Compound; Symmetry; System; Theory; Remark; E_f [eV]
Zr2IrCo; R-3m; neutral Co-on-Zr antisite, 32-atom cell, from the pure elements; SevenNet-l3i5 (machine-learned potential); -; 1.13
orthorhombic HfGeO4; Cmmm, #65; neutral germanium monovacancy (V(Ge)), 24 atoms per supercell, pure elements as reference; MACE-MPA-0 (machine-learned potential); -; 10.16
tetragonal In7P2As2Sb3; I-4m2, #119; neutral arsenic monovacancy (V(As)), 28 atoms per supercell, pure elements as reference; rVV10; doubtful: it includes the strain energy of another functional's geometry; 1.34
Mo3VS5Se3; P3m1; neutral Mo vacancy (site 1 of 3), 36-atom cell, from the pure elements; rVV10; -; 5.04
trigonal Zr-Rh-Cu-Al compound Zr3RhCu2Al3; P31m, #157; neutral zirconium monovacancy (V(Zr)), 27 atoms per supercell, pure elements as reference; DFT-PBEsol; -; 3.85
monoclinic TiGe3O8; P2/m, #10; neutral oxygen self-interstitial (O(i)), 48 atoms per supercell, pure elements as reference; DFT-PBEsol; -; 2.38
hexagonal Zr5ZnSb3 (zirconium zinc antimonide); P6_3/mcm, #193; neutral zirconium monovacancy (V(Zr)) (8-fold site), 36 atoms per supercell, pure elements as reference; MACE-MPA-0 (machine-learned potential); -; 1.83
trigonal Ba3FeSn2O9 (barium iron tin oxide); P-3m1, #164; neutral oxygen self-interstitial (O(i)), 30 atoms per supercell, pure elements as reference; DFT-PBEsol; -; 1.37
trigonal YScSb2 (yttrium scandium antimonide); P-3m1, #164; neutral scandium monovacancy (V(Sc)), 36 atoms per supercell, pure elements as reference; PET-MAD-S 1.6 (machine-learned potential); -; 4.39
orthorhombic NbW3S2Se6; Imm2, #44; neutral selenium antisite on the tungsten site (Se(W)) (next to 4 S and 2 Se), 24 atoms per supercell, pure elements as reference; DFT-r2SCAN; doubtful: it includes the strain energy of another functional's geometry; 4.42
orthorhombic Ti4TaV3Si8 (titanium tantalum vanadium silicide); Pmm2, #25; neutral vanadium antisite on the titanium site (site 4 of 4), 32 atoms per supercell, pure elements as reference; r²SCAN+SOC; doubtful: it includes the strain energy of another functional's geometry; 0.44
orthorhombic V-Mn-Al compound V5Mn6Al; Immm, #71; neutral vanadium monovacancy (v(V)) (site 1 of 3), 24 atoms per supercell, pure elements as reference; r²SCAN+rVV10; doubtful; 2.90
tetragonal ordered In4.5Ga0.5Sn; P4/mmm, #123; neutral tin monovacancy (V(Sn)), 24 atoms per supercell, pure elements as reference; DFT-PBEsol; -; 0.49
trigonal Hf6PtTe2 (hafnium platinum telluride); P31m, #157; neutral tellurium monovacancy (V(Te)), 27 atoms per supercell, pure elements as reference; PET-OMat-S (machine-learned potential); -; 2.93
orthorhombic Ba2Pd3As3 (barium palladium arsenide); Immm, #71; neutral palladium monovacancy (V(Pd)) (site 2 of 4), 32 atoms per supercell, pure elements as reference; DFT-r2SCAN; -; 0.90
trigonal Sc-Cu-Sn compound ScCu8Sn3; P3m1, #156; neutral tin monovacancy (V(Sn)) (next to 12 Cu and 4 Sn), 36 atoms per supercell, pure elements as reference; DFT-HSE06; doubtful: it includes the strain energy of another functional's geometry; -0.14
In8P6AsSb; Pm; neutral P vacancy (site 2 of 6), 32-atom cell, from the pure elements; r²SCAN+D3(BJ); -; 2.30
trigonal Zr6NO; P-31c, #163; neutral oxygen monovacancy (V(O)), 32 atoms per supercell, pure elements as reference; DFT-r2SCAN; -; 6.25
tetragonal Mo-Cu-Al compound Mo5CuAl2; P-4m2, #115; neutral copper antisite on the aluminum site (Cu(Al)), 32 atoms per supercell, pure elements as reference; N12; doubtful: it includes the strain energy of another functional's geometry; 1.39
tetragonal Ca6As3O2; I4/mmm, #139; neutral arsenic monovacancy (V(As)) (8-fold site), 33 atoms per supercell, pure elements as reference; PET-OMat-S (machine-learned potential); -; 1.08
monoclinic CdSnO2 (cadmium tin oxide); Pm, #6; neutral cadmium monovacancy (V(Cd)) (site 3 of 3), 24 atoms per supercell, pure elements as reference; DFT-r2SCAN; doubtful: it includes the strain energy of another functional's geometry; 1.01
tetragonal Co-Ag-Cu compound Co2AgCu; I4/mmm, #139; neutral silver monovacancy (V(Ag)), 36 atoms per supercell, pure elements as reference; BEEF-vdW; doubtful: it includes the strain energy of another functional's geometry; 0.37
MnPt2Se6 (manganese platinum selenide); -; neutral selenium monovacancy (V(Se)) (next to 1 Mn and 2 Pt) in a sheet, 27 atoms per supercell, pure elements as reference; DFT-HSE06; doubtful: it includes the strain energy of another functional's geometry; 1.44
rhombohedral MgCd3SeTe3; R3m, #160; neutral selenium antisite on the tellurium site (Se(Te)) (site 1 of 3), 32 atoms per supercell, pure elements as reference; DFT-r2SCAN; -; -0.45